Simulation summary

Ag1 Cu1 Hg1 Sn1 Te4 (No. 82), neutral antisite mercury on the copper sublattice, 32-atom cell, from the pure elements by DFT-PBEsol (remark: doubtful) → formation energy 0.22 eV
orthorhombic ZnGeN2 (Pna21), (010) surface, 9.6 Å film by vdW-DF-cx → ionization potential 5.92 eV
Heusler FeCo2Ge (Fm-3m), Sn substituting for Ge, 1 in 8 by DFT (r2SCAN) → density of states within about 0.4 eV of the Fermi level 0.248 states/eV per atom, spin polarisation near the Fermi level 20.02 %, net spin moment of the cell 48 μB, largest spin moment on one atom 3.159 μB
Cs4ClI3 (Cmmm), K substituting for Cs (next to 1 Cl and 5 I), 1 in 16 by M06-HF → calculated widest gap near the Fermi level 9.169 eV, calculated gap between filled and empty levels 9.169 eV
NaAg2Cl3 (I4/mmm), (100) surface, 7.8 Å film by AM05 → calculated band gap 1.89 eV
3R-NbSe2 (R3m), Bi substituting for Se (site 1 of 2), 1 in 32 by BEEF-vdW (remark: doubtful: the cells may differ in a second way, such as a distortion that only some of them made, so their differences needn't come from the stated change) → density of states within about 0.4 eV of the Fermi level 0.657 states/eV per atom
Ca1 Cl1 Cs2 I3 (No. 71), (010) slab, 9.1 Å film by r2SCAN+D3(BJ) → ionization potential 5.57 eV
Cu4 Ga2 Sc1 Zr1 (No. 187) by DFT-PBEsol (remark: without LO-TO splitting) → highest zone-center phonon 252 cm-1
Co1 Ge7 Pd2 Sb1 (No. 1) by DFT (r2SCAN) → volume 18.3 Å³/atom
SnGe2Si13 (Cm), neutral Si-on-Ge antisite (next to 1 Ge, 2 Si and 1 Sn), 32-atom cell by hybrid DFT (HSE06) → calculated widest gap near the Fermi level 0.724 eV, calculated gap between filled and empty levels 0.724 eV
B2 Co2 Mg1 (No. 139), (100) slab, 3.4 Å film by AM05 → density of states within about 0.2 eV of the Fermi level 0.719 states/eV per atom
2H-TaS2, tin at the tantalum position, 1 in 8 by r2SCAN+D3(BJ) → substitution energy 4.20 eV